Simulation summary

Calculations on the reaction Cu(dmap)* → Cu(CH3N(CH2)CH2CH(CH3)O)* + H* on Al/Cu-terminated θ-CuAl2(101) (dmap: 1-dimethylamino-2-propoxide) with r2SCAN+rVV10//rev-vdW-DF2 (remark: this method puts whole depositions too far uphill; the surface itself rearranges) yield a ΔE$_{rxn}$ (species adsorbed separately) of 0.27 eV. With rev-vdW-DF2, we obtain for H abstraction from CH$_3$CH$_2$OH* forming CH$_3$CHOH* and H* on Rh(111) functionalized with 1.9 acac per nm² (1.57 nm² cell, acac: acetylacetonate) (remark: not checked against measurements) a ΔE$_{rxn}$ (species adsorbed separately) of 0.22 eV. Calculations on the reaction CHOH* → COH* + H* on Si-terminated ZrSi2(021) (axes c < a < b) with optB88-vdW//rev-vdW-DF2 (remark: not checked against measurements) yield a ΔE$_{rxn}$ (species adsorbed separately) of 0.11 eV. Calculations on the reaction Ir(hfac)(CO)2* + O* → Ir(hfac)(CO)* + CO2* on Ir(211) (hfac: hexafluoroacetylacetonate) with r2SCAN+rVV10//rev-vdW-DF2 (remark: this method puts whole depositions too far uphill) yield a ΔE$_{rxn}$ (species adsorbed separately) of 0.53 eV. Calculations on CH$_3$CH* dissociation to CH$_2$CH* + H* on the HfN(100) surface exposing both Hf and N with rev-vdW-DF2 (remark: not checked against measurements) yield a ΔE$_{rxn}$ (species adsorbed separately) of -0.22 eV. With rev-vdW-DF2, we obtain for PF$_2$* dissociation to PF* + F* on the RuAl(110) surface exposing both Al and Ru (remark: not checked against measurements) a ΔE$_{rxn}$ (species adsorbed separately) of -0.15 eV. With HSE06-D3(BJ)//r2SCAN+rVV10 with a ωB97M-V cluster correction, we obtain for the reaction O-Sc(C5H5)2* + H2O → O-Sc(C5H5)(OH)* + CpH (co-reactant's ligand exchange; following O-H* + ScCp3 → O-Sc(C5H5)2* + CpH; the grafted Sc is bonded to one O and one OH of the surface) on low-cristobalite SiO$_2$(101) carrying 4.9 single (Q³) SiOH groups per 100 Å² (1.63 nm² cell) (remark: not checked against measurements) an energy of reaction ΔE$_r$ (reactants and products both separated) of 0.35 eV, a ΔE (separated reactants → adsorbed products, before desorption) of -0.45 eV and an E$_{des}$ of the gas-phase product of 0.79 eV. With r2SCAN+rVV10//rev-vdW-DF2, we obtain for the step HCOOH* → HCO* + OH* on the (10$\bar{1}$5) surface of ruthenium precovered with 1.8 (EtCp) per nm² (1.69 nm² cell) (remark: not checked against measurements; an adsorbed state may be short-lived) a ΔE$_{rxn}$ (species adsorbed separately) of -0.85 eV. With r2SCAN+rVV10, we obtain for the reaction AlMe2(OiPr) → AlMe(OiPr)* + Me* (dissociative adsorption) on bare Pt(111) (1.07 nm² cell) (remark: not checked against measurements; its electronic state is in doubt) a reaction energy relative to the separated reactants of -3.25 eV. With r2SCAN+rVV10//rev-vdW-DF2, we obtain for AlClI_ads → AlI_ads + Cl_ads on aluminum-terminated NiAl(100) (remark: this method puts whole depositions too far uphill) a ΔE$_{rxn}$ (species adsorbed separately) of -0.58 eV. With r2SCAN+rVV10//rev-vdW-DF2, we obtain for the reaction HfI4* + Si* → HfI3* + SiI* on Si-terminated HfSi(210) (axes b < c < a) (remark: this method puts whole depositions too far uphill) a ΔE$_{rxn}$ (species adsorbed separately) of 0.49 eV. Calculations on the reaction Si-H + NH3 → Si-NH2 + H2 of one molecule with one Si-H bond in amorphous silicon nitride with excess silicon and 13 at.% incorporated H (SiN:H, simulated as Si$_{52}$N$_{56}$H$_{16}$) (at one 1.49 Å bond picked for a low product, with the attacked Si bonded to 1 H, 2 N and 1 Si, and the leaving H to 1 Si) with r2SCAN on r2SCAN+rVV10 geometries (remark: the same calculation in r2SCAN+rVV10 missed its lab check on reaction energies; the glass is a bond-switching model) yield an E(reacted glass) + E(gas-phase by-product) − E(pristine glass) − E(gas-phase reactant) of -0.69 eV. With r2SCAN on r2SCAN+rVV10 geometries, we obtain for the reaction Ca-O + NH3 → Ca-NH2 + H-O of one molecule with one Ca-O bond in CaMgSi$_2$O$_6$ glass (at one 2.38 Å bond picked for a low transition state, with the attacked Ca bonded to 5 O, and the leaving O to 1 Si and 3 Ca at angles of 112°, 118° and 136° to the bond) (remark: the same calculation in r2SCAN+rVV10 missed its lab check on reaction energies; a learned potential made the glass; other bonds change too; the search is unsure in glasses with a metal) an energy of the product minus that of the free molecule plus the empty glass of 0.93 eV. With r2SCAN+rVV10, we obtain for the reaction SiH2Cl* → SiHCl* + H* (decomposition of an adsorbed fragment; the group's H moves to a surface Si atom that is three or more bonds from its site, and its Si atom bonds to a surface Si atom that is two bonds from its site) at the two atoms of one dimer (Si-SiH2Cl and Si-Cl) on otherwise clean Si(001)-2×1, strained by −1.5% in its plane (2.29 nm² cell) (remark: not checked against measurements; a bare dimer is flat rather than buckled in some state; the reference surface relaxed to a lower form) an energy of the products relative to the reactants of -0.52 eV and an E$_{rxn}$ to the product, at the best site located of -0.93 eV. Calculations on the elementary step H$_2$O(ads) + I(ads) → HI(ads) + OH(ads) on the Al-terminated (10$\bar{1}$1) surface of Ni$_2$Al$_3$ with rev-vdW-DF2 (remark: not checked against measurements) yield a ΔE$_{rxn}$ (species adsorbed separately) of 0.69 eV. Calculations on the reaction P-O + HBr → P-Br + H-O of one molecule with one P-O bond in phosphosilicate glass with one P to eight Si (modelled as Si32P4O74) (at one 1.55 Å bond picked as typical, with the attacked P bonded to 4 O, and the leaving O to 1 P and 1 Si at an angle of 152° to the bond) with rev-vdW-DF2 on r2SCAN+rVV10 geometries (remark: the same calculation in r2SCAN+rVV10 missed its lab check on reaction energies; the glass is a bond-switching model) yield an energy of the product minus that of the free molecule plus the empty glass of 1.22 eV. Calculations on the reaction Zn-O + HBr → Zn-Br + H-O of one molecule with one Zn-O bond in InGaZnO$_4$ glass (at one 1.98 Å bond picked as typical, with the attacked Zn bonded to 4 O, and the leaving O to 3 Zn and 1 In at angles of 86°, 109° and 114° to the bond) with PBE0-D3(BJ) on r2SCAN+rVV10 geometries (remark: the same calculation in r2SCAN+rVV10 missed its lab check on reaction energies; a learned potential made the glass; other bonds change too; the search is unsure in glasses with a metal; the molecule falls apart with no barrier; the attacked bond doesn't fully break; includes a lasting rearrangement of the glass) yield an energy of the product minus that of the free molecule plus the empty glass of 0.93 eV. Calculations on the etch step (*Ge)(*GeH)GeCl2 + Cl(g) → (*GeH)GeCl3 + *Ge• (Cl• breaking the Ge-Ge back bond; once the site has reacted with 1 HCl) on Ge(110) with one H bonded to every outermost Ge atom (1.36 nm² cell) with RPBE//r2SCAN+rVV10 (remark: not checked against measurements; without the halogen atom's spin-orbit coupling) yield a reaction energy from the separated reactants to the product of -2.81 eV. Calculations on the etch step *NH + HBr(g) → Br (on 3 Mo) + *NH-H (HBr splitting its H-Br bond; once the site has reacted with 1 HBr) on bare (001) surface of β-Mo$_2$N (1.44 nm² cell) with r2SCAN+rVV10 (remark: not checked against measurements; r2SCAN+rVV10's magnetism here may be an artefact; the surface is metastable, as it has a lower form) yield a reaction energy from the separated reactants to the product of -2.38 eV.